When the (110) surface of YZn4Ga2 [Cmmm] (11.6 Å film) is calculated with r2SCAN-L, the work function is 4.40 eV.

When the (0001) surface of CaMg3Cu3 [P63/m] (6.3 Å film) is calculated with HSE03, the work function is 3.60 eV.